Computed values

r2SCAN+D4 gives Ga₂Se₅ (space group C2/m) an effective mass of electrons of 0.25 m₀.
HSE12s gives Bi2Sb4Se3Te6 (space group Cm) an effective mass of electrons of 0.10 m₀.